Within HSE06+D3(BJ), Al$_2$NP (space group Pmma) (remark: doubtful: it includes the strain energy of another functional's geometry) is found to have a ΔH$_f$ of -0.7 eV/atom.

Sc$_3$CuGa$_3$Ge$_2$ (space group P$\bar{6}$2m) was studied in r2SCAN, where its ΔH$_f$ equals -0.6 eV/atom.